Simulation summary

Within r2SCAN+rVV10, P_1 on Os(0001) (remark: not checked against measurements) is found to have an atomic adsorption energy with respect to the isolated atom (negative means binding) of -5.849 eV.
Vanadium substituting for In in bixbyite indium(III) oxide (charge 0, spin 1, on the In site with 6 O at a mean 2.19 Å, about C2 symmetry, nucleus: V with 6 O at 2.02 to 2.15 Å, part of the defect and with the most spin) was studied in hybrid DFT (HSE06) (remark: transition-metal guests' couplings missed their lab check; the orbital term is left out, and may be large), where its ⁵¹V principal hyperfine parameter A_ii closest to zero equals -90.2 MHz, its ⁵¹V principal hyperfine parameter A_ii of intermediate magnitude equals -137 MHz, its principal ⁵¹V hyperfine coupling constant of largest magnitude equals -163 MHz and its core-electron contribution to the ⁵¹V Fermi contact coupling equals -241 MHz.
the NH3-aided aqueous reaction of water with the SiO2 model cluster Si(OSiH3)3-OSiH3 that breaks the Si–O bond (3 additional explicit water molecules, 1 M etchant, associative mechanism) was studied in LC-ωPBE-D3(BJ)/SMD//B3LYP-D4 (remark: this method missed its lab check), where its activation free energy at 25 °C (largest rise from the reactants or any earlier minimum) equals 67.8 kJ mol⁻¹ and its log₁₀(k_TST/s⁻¹) per bond (25 °C, [etchant] = 1 M) equals 0.9.
the Si–Si cleavage step in silicon wet etching by aqueous OH⁻ with N(CH3)4⁺ (cluster model SiH(OH)2-SiH3) (reactants plus 3 explicit H2O, preformed etchant complex conc. 1 M, associative mechanism) was studied in LC-ωPBE-D3(BJ)/SMD//B3LYP-D4 (remark: this method missed its lab check; the change with temperature is unreliable; rough, as its top isn't a saddle), where its lg(k/s⁻¹) per bond from Eyring theory at 80 °C and c(preassociated etchant) = 1 mol/L equals 4.7.
A Si atom (in Cl5Si2; bonded to 3 Cl and Si) of the adsorbed product of the step O-H* + Si2Cl6 → O-Si(SiCl3)Cl2* + HCl (SiCl3 = trichlorosilyl) on α-quartz SiO2(0001) with a geminal silanol density of 9.7 nm⁻² (at a coverage of 0.70/nm²) was studied in PBEsol ΔSCF on r2SCAN+rVV10 geometries (remark: not checked against measurements; the product may have lower forms), where its Si 2p3/2 core-level shift with respect to Si bound to 3 Cl and another Si in gaseous Si2Cl6 equals -0.59 eV.
Within r2SCAN+rVV10, single Pb atom on suspended single-layer GaS with one V_S in the top face (remark: not checked against measurements; assumes that the spin changes freely) is found to have a top-to-bottom penetration barrier (E_b) from the as-landed adsorbed state of 3.29 eV and a crossing barrier from the lower face to the upper face, with the landed adatom as initial state of 1.96 eV.
An In atom (neighbours O at 1.98, 2.09, 2.12, 2.20 and 2.29 Å; nearest metal Ga at 2.93 Å; 2.26 Å from the defect) at an O vacancy (charge +2; the missing O was bonded to 1 In, 2 Ga and 1 Zn; nearest metals In at 2.3 Å, Zn at 2.4 Å, Ga at 2.6 Å, Ga at 2.7 Å and Ga at 3.1 Å) in amorphous oxide with a metal composition of In:Ga:Zn = 3:2:1 was studied in HSE06 on r2SCAN geometries (remark: such values missed their lab check, which had only other elements; a learned potential made the glass), where its C_Q(¹¹⁵In) equals 329 MHz and its quadrupole asymmetry parameter η equals 0.57.
Within DFT (r2SCAN), the vacancy–In complex (V_{Sc}–In_{Sc}) in cubic scandia (ground-state configuration along the migration path) (remark: a rival form or path lies close; not checked against measurements) is found to have a relaxation volume in charge state -3 with the Fermi level at the valence band maximum of 12.9 Å^3 and a trace of the relaxation volume tensor for q = -3, E_F at the CBM of 9.0 Å^3.
Reacted Si2Cl6 (split into Cl4Si2 (on Cu and O) and 2 × Cl (on Cu)) on pristine Cu2O(111) (at a coverage of 0.81/nm²) was studied in r2SCAN on r2SCAN+rVV10 geometries (remark: another termination may be more stable; the surface is metastable, as it has a lower form; other products may be lower), where its ΔE_vac relative to the adsorbate-free surface equals 0.30 eV.
Within DD-PBE0 on HSE06 geometries, C on As's site next to a vacancy of As in zinc-blende GaAs in F-43m (charge -1, spin 1/2, about C1 symmetry, nucleus: C with 4 Ga at 1.98 to 2.07 Å, part of the defect, 4.67 Å from the atom with the most spin) (remark: this charge is never the stable one) is found to have a ¹³C isotropic hyperfine parameter a_iso of 0.14 MHz, a b(¹³C) (where A∥ = a + 2b) of 0.31 MHz and a net spin within the atom's Voronoi cell of 0.002 electrons.
Within ωB97M-V//ωB97X-D3(BJ), the gas-phase dissociative ionization e⁻ + WO(NMe2)2 → WO(NMe2) + NMe2⁺ (rearranged) + 2 e⁻ (remark: not checked against measurements) is found to have a thermodynamic threshold energy at 0 K of 9.96 eV.
Within r2SCAN ΔSCF on r2SCAN+rVV10 geometries, a Hf atom (bonded to 4 N, and to 2 O of the surface) of intact adsorbed Hf(NMe2)4 on HfO2(001) (monoclinic, hydroxylated, bridging OH at 7.6 nm⁻²) (at a coverage of 0.95/nm²) (remark: its lab check passed, but had no case like this; at best metastable, as a reacted form is lower; less sure for a transition metal in a compound) is found to have a binding energy offset of the hafnium 4f7/2 photoemission peak from the substrate's own peak of -0.56 eV, a Hf 4f7/2 CLS in the initial-state approximation, relative to the substrate peak of -0.54 eV and a Hf 4f7/2 final-state shift vs. the substrate line of -0.02 eV.